Calculated properties

Within DFT (PBEsol), the band of the Si-H stretch of SiH bonded to three Si (one mode per cell) at the reacting site before the step Si-H* + HfCl4 → Si-HfCl3* + HCl on H-terminated Si(111) (one H per surface Si atom) (in-plane cell area of 1.2 nm²) (remark: not checked against measurements; rough, from few k-points) is found to have an in-plane IR intensity per cell (x + y) of 0.0 km/mol.